[HSE06] K2Cd2OSe2 [C2/m, #12]: calculated bandgap = 2.30 eV
[r2SCAN] In4Al2AsSb5 [P3m1, #156], (0001) in-plane biaxial strain of +1% (remark: without LO-TO splitting): highest-frequency Γ mode without LO–TO splitting = 315 cm-1